amorphous Ge22Te66Se12; r2SCAN+rVV10 (remark: a learned potential made the glass); mass density 5.243 g/cm3; E-modulus 17.9 GPa; average atomic coordination 2.51; bond length averaged over all bonds 2.649 Å; formation energy relative to the pure elements 0.0369 eV/atom
a-Se-Si-Ge-Ag (24 at.% Si, 15 at.% Ge and 5 at.% Ag, balance Se); r2SCAN with HSE06's shift (remark: a learned potential made the glass); refractive index n at λ = 1550 nm 2.674
a-Si22.7Ta10.2O59N8; r²SCAN (remark: a learned potential made the glass); calculated band gap E_g including band-tail states 3.14 eV
amorphous Ge25As14Se43Te18; r2SCAN with HSE06's shift (remark: a learned potential made the glass; this method failed a lab check: Tauc gap, between like materials); calculated optical band gap E_g from the Tauc plot 0.982 eV
amorphous lanthanum zirconium hafnium silicon oxide (La0.47Zr0.3Hf0.15Si0.08O1.765); r²SCAN (remark: a learned potential made the glass); static dielectric constant 23.2
amorphous hafnium yttrium niobium zirconium oxide (Hf0.58Y0.2Nb0.16Zr0.06O1.98); r2SCAN with HSE06's shift (remark: a learned potential made the glass); calculated optical band gap E_g from the Tauc plot 4.38 eV; refractive index n at λ = 633 nm 2.121
amorphous Sn53Al24Si23 oxide; r²SCAN (remark: a learned potential made the glass); static dielectric constant 10.1
amorphous boron lithium oxide (B0.7Li0.3O1.2); r2SCAN+rVV10 (remark: a learned potential made the glass); E-modulus 54.0 GPa; bond length averaged over all bonds 1.615 Å; formation energy relative to the pure elements -2.52 eV/atom
amorphous In53Si20Sn14Ga13 oxide; r2SCAN with HSE06's shift (remark: a learned potential made the glass); refractive index n at λ = 633 nm 1.947
Mo-Ni-Nb metallic glass (16 at.% Ni and 12 at.% Nb, balance Mo); r²SCAN (remark: a learned potential made the glass); mass density 9.636 g/cm3; average atomic coordination 12.7; bond length averaged over all bonds 2.839 Å; formation energy relative to the pure elements 0.229 eV/atom
amorphous aluminum hafnium silicon oxide (Al0.66Hf0.21Si0.13O1.67); r2SCAN+rVV10 (remark: a learned potential made the glass); mass density 4.556 g/cm3; E-modulus 132 GPa; average number of nearest neighbors per cation 4.84; bond length averaged over all bonds 1.869 Å; formation energy relative to the pure elements -3.28 eV/atom
amorphous titanium zirconium niobium oxide (Ti0.43Zr0.36Nb0.21O2.105); r2SCAN+rVV10 (remark: a learned potential made the glass); mass density 4.626 g/cm3; E-modulus 106 GPa; average number of nearest neighbors per cation 5.95; bond length averaged over all bonds 2.022 Å; formation energy relative to the pure elements -3.31 eV/atom
amorphous silicon titanium aluminum boron oxide (Si0.51Ti0.22Al0.21B0.06O1.865); r²SCAN (remark: a learned potential made the glass); static dielectric constant 6.33
amorphous aluminum silicon phosphorus oxide (Al0.37Si0.34P0.29O1.96); r2SCAN+rVV10 (remark: a learned potential made the glass); mass density 2.354 g/cm3; E-modulus 68.3 GPa; average number of nearest neighbors per cation 4.08; bond length averaged over all bonds 1.649 Å; formation energy relative to the pure elements -2.86 eV/atom
a-Te-Ge (36 at.% Ge, balance Te); r2SCAN+rVV10 (remark: a learned potential made the glass); mass density 5.404 g/cm3; E-modulus 23.5 GPa; average atomic coordination 2.76; bond length averaged over all bonds 2.681 Å; formation energy relative to the pure elements 0.0584 eV/atom
amorphous Si61H34O5 at 1.906 g/cm³; r²SCAN (remark: a learned potential made the glass); static dielectric constant 9.35
a-Y18.9Hf15.6Al6.6O38.3N20.6; r2SCAN+rVV10 (remark: a learned potential made the glass); mass density 6.682 g/cm3; E-modulus 130 GPa; average number of nearest neighbors per cation 5.57; bond length averaged over all bonds 2.185 Å; formation energy relative to the pure elements -2.95 eV/atom
amorphous aluminum lanthanum silicon hafnium oxide (Al0.63La0.16Si0.14Hf0.07O1.605); r2SCAN+rVV10 (remark: a learned potential made the glass); mass density 4.291 g/cm3; E-modulus 120 GPa; average number of nearest neighbors per cation 5.08; bond length averaged over all bonds 1.986 Å; formation energy relative to the pure elements -3.34 eV/atom
Si0.89Mg0.06B0.05O0.978N0.625 glass; r2SCAN with HSE06's shift (remark: a learned potential made the glass); calculated optical band gap E_g from the Tauc plot 5.14 eV; refractive index n at λ = 633 nm 1.726
amorphous zinc hafnium silicon tellurium oxide (Zn0.14Hf0.06Si0.05Te0.75O1.86); r2SCAN with HSE06's shift (remark: a learned potential made the glass); calculated optical band gap E_g from the Tauc plot 3.83 eV; refractive index n at λ = 633 nm 2.101
a-Sr25.1Si18.9O42N14; a learned potential; mass density 3.864 g/cm3; number density of atoms 64.68 atoms/nm³; coordination number averaged over all cations 5.558
a-Si36.2B6.4O8.6N48.8; r2SCAN with HSE06's shift (remark: a learned potential made the glass); calculated optical band gap E_g from the Tauc plot 4.46 eV; refractive index n at λ = 633 nm 1.963
amorphous silicon lanthanum magnesium oxide (Si0.5La0.34Mg0.16O1.67); r²SCAN (remark: a learned potential made the glass); static dielectric constant 12.2
amorphous tin zinc magnesium oxide (Sn0.43Zn0.35Mg0.22O1.43); r2SCAN with HSE06's shift (remark: a learned potential made the glass); refractive index n at λ = 633 nm 2.000